Calculated properties

- the reaction SiH2* → SiH* + H* on Si-terminated tetragonal MoSi2(112): r²SCAN+rVV10//rev-vdW-DF2 (remark: the same calculation in rev-vdW-DF2 missed its lab check; the surface itself rearranges; no saddle, as the path falls straight to the products) energy of the proposed path's top above the adsorbed reactant 0.59 eV
- 4H-SiC in P63mc, Ge on C's site, 4H polytype, hexagonal (h) C site, charge +2, 2 unpaired electrons, no free-carrier scattering, 1e20 defects/cm³, averaged over directions: HSE06 (partly with r²SCAN force constants) + T-matrix and Boltzmann transport (remark: the same calculation in r2SCAN missed its lab check on dopants that give free carriers; leaves out scattering by the defect's spin or reorientation; rough, as its electronic state depends on the k-points; the force constants are rough) lattice thermal conductivity at 300 K (with only the defect's mass change) 213 W/(m K)
- CH2CCH adsorbed on Mo/N-terminated β-Mo2N(001): rev-vdW-DF2 net Bader charge on the adsorbate -1.10 e, work function change on adsorption (one adsorbate per 1.08 nm²) 0.12 eV, highest harmonic wavenumber of the adsorbate 3073 cm-1
- surface step Ru(CH2CHCHCH2)* + O* → Ru* + CH2CHCHCH2O* on a Ru(10-15) surface: harmonic transition-state theory on RPBE//rev-vdW-DF2 (remark: an earlier saddle may be higher) log10 of the forward rate constant in s⁻¹ (200 °C, per site at unit coverages) -14.9, log10 of the forward rate constant in s⁻¹ (300 °C, per site at unit coverages) -10.1, log10 of the forward rate constant in s⁻¹ (400 °C, per site at unit coverages) -6.7, log10 of the backward rate constant in s⁻¹ (300 °C, per site at unit coverages) -1.3
- crystalline Zn(C5H14N2)Cl2 (C5H14N2 SMILES: CN(C)CCCN), molecular solid, space group: P21/c, formula units per primitive cell: 8: rev-vdW-DF2 (remark: this method missed its lab check on differences between like compounds; this functional's sublimation energies depend on the pseudopotentials) static sublimation energy (no vibrations) 150.5 kJ/mol, sublimation enthalpy at 298 K (estimated as the static energy minus 2RT) 145.6 kJ/mol, energy to separate the crystal into unrelaxed molecules 170.3 kJ/mol, energy change of a free molecule on relaxing from its shape in the crystal -19.8 kJ/mol
- Si, point defect Cr_Si, total magnetic moment 2 μB for q = 0 and 3 μB for q = -1: HISS (remark: may be a broken-symmetry spin state; such values missed their lab check) relaxation energy (charge 0, from the geometry of charge -1) 0.15 eV, Huang Rhys factor (charge 0, from the geometry of charge -1) 9.0, effective phonon energy (charge 0, along the 0/-1 configuration coordinate) 17 meV, relaxation energy (charge -1, from the geometry of charge 0) 0.14 eV, Huang Rhys factor (charge -1, from the geometry of charge 0) 8.8, effective phonon energy (charge -1, along the 0/-1 configuration coordinate) 16 meV
- hydrogen interstitial near the heterointerface of an amorphous HfO2 film on amorphous In3GaZn2O8, on the a-In3GaZn2O8 side, 0.8 Å from interface 2, bonds: 1 O at charge +1, 1 In at charge -1, Fermi level at the valence band maximum of a-In3GaZn2O8, chemical potential from H2 molecules: r2SCAN (remark: one site in one model; not checked against measurements) formation energy (charge +1) -2.08 eV, formation energy (charge -1) 3.25 eV
- gaseous OsO3F⁻, singlet, anion of: fluorotrioxoosmium: ωB97M-V//ωB97X-D3(BJ) electronic energy of the triplet relative to the singlet 0.27 eV
- electron-induced loss of a singly charged chlorine cation from gas-phase AlCl2(PH3) leaving neutral AlCl(PH3) and 2 free electrons: ωB97M-V//ωB97X-D3(BJ) (remark: not checked against measurements) thermochemical threshold energy at 0 K 16.20 eV
- gaseous Mo(NtBu)2F2, name: bis(tert-butylimido)difluoromolybdenum: B2GP-PLYP-D3(BJ)//ωB97X-D3(BJ) (remark: not checked against measurements) vertical electron affinity -0.31 eV, adiabatic electron affinity 0.88 eV, anion vertical detachment energy 1.52 eV
- amorphous InGaZnO4, O atom (bonded to 1 Ga and 2 Zn; 3.56 Å from the defect) at an O vacancy (charge +2; the missing O was bonded to 2 In and 1 Zn; nearest metals In at 2.0 Å, In at 2.1 Å, Zn at 2.8 Å, Zn at 3.5 Å and Ga at 3.6 Å): LAK on r²SCAN geometries (remark: such values missed their lab check; a learned potential made the glass; includes a lasting rearrangement of the glass) quadrupole coupling C_Q of ¹⁷O -3.47 MHz
- cubic CdS in F-43m, No. 216, point defect In_Cd, growth conditions chosen to minimise the dopant's formation energy, chemical potentials of 0 eV (In) and -0.21 eV (Cd) referenced to the elements: r²SCAN with HSE06 band edges + a hydrogenic model with r²SCAN's band mass (remark: not checked against measurements) formation energy with Fermi level at valence band top (charge 0) 0.38 eV